compound, space group, theory, computed electronic band gap E_g with SOC included [eV]
Ge3Nb8SiTe16, P-1, HSE06, 0.20